SrCa3Hg2Ge2 (No. 115) | HSE06 | E_mix (ref. Sr2HgGe and Ca2HgGe, both Fm-3m): 5.778 meV/atom